Calculated properties

Crystal	Symmetry	System	Theory	Remark	Result	observed
bridgmanite (MgSiO3)	Pnma	-	diffusion Monte Carlo on cohesion (with LDA's fixed nodes, against r2SCAN)	-	DMC correction to the cohesive energy -0.01 eV/atom	-
AuRuF7	Pnma, orthorhombic	-	r2SCAN+rVV10	the magnetic order is undecided	net magnetic moment μ 0.2 μB per atom	-
Ti2O3	C2/c, monoclinic	u: 7.0, double counting: following, bands: r2scan, kelvin: 600	r2SCAN+DMFT at 600 K with U = 7 eV, paramagnetic	-	energy gap from paramagnetic DMFT 0.0 eV; largest long-lived local moment along one axis in paramagnetic DMFT 0.32 Bohr magnetons; largest instantaneous local magnetic moment along one axis from DMFT 1.31 Bohr magnetons	Ti2O3 (corundum, R-3c): band gap 0.1 eV (approximate, low-temperature insulating phase)
VSb3S6	P2_1/m, monoclinic	-	r2SCAN+rVV10	the magnetic order is undecided	maximum local moment m_max 1.69 Bohr magnetons; saturation magnetization 0.10 T; energy gain of the FM state over the most stable alternative spin configuration 0.0 meV per magnetic atom	-